DFT results

W, Mg–vacancy pair (Mg_W–V_W), in the lowest-energy configuration along its migration path by DFT (r2SCAN) (remark: the same calculation in PBEsol missed its lab check) -> lowest principal elastic dipole moment (positive sign: defect expands the lattice) -13.3 eV, middle principal value of the elastic dipole tensor Pij (positive = expands the crystal) -7.0 eV, maximum eigenvalue of the elastic dipole tensor Pij (positive = expansive) -7.0 eV